| formula | symmetry | system | functional | remark | result |
|---|---|---|---|---|---|
| Ta5Ga2C3 | R-3m, #166 | point defect Cl_{C} (site 2 of 2), Cl doping level: 16.7% | r²SCAN | - | mean distance between the dopant and its 6 nearest neighbours 2.801 Å; ΔV/V (per-atom volumes) 9.780 % |
| MoN | P6_3/mmc, #194 | point defect As_{Mo} (site 1 of 2), 1-in-16 replacement | r²SCAN | doubtful: the result may have an error that comes from the set-up or the analysis | mean distance between the dopant and its 6 nearest neighbours 2.364 Å |
| Ba2LaNbO6 | C2/m, #12 | point defect Cd_{Nb}, 1-in-4 replacement | r²SCAN | doubtful: two programs disagree under PBEsol | mean distance between the dopant and its 6 nearest neighbours 2.121 Å |
| NbMo2Se4Te2 | - | point defect W_{Mo} (next to 6 Se) in a sheet, 1-in-6 replacement | r²SCAN | - | mean distance between the dopant and its 6 nearest neighbours 2.539 Å |